Calculated properties

With r2SCAN, we obtain for the S–Li complex (S_O–Li_Ga) in beta-Ga2O3 (space group C2/m) (charge state +2, 6-fold coordinated Ga site and 4-fold coordinated O site, C1 symmetry but close to Cs) a mean separation of the defect's sulfur atom from 2 neighbouring oxygen atoms of 1.592 Å, a length of the shortest Li–O bond at the defect center of 1.777 Å and a total spin moment m_spin of 0 μ_B.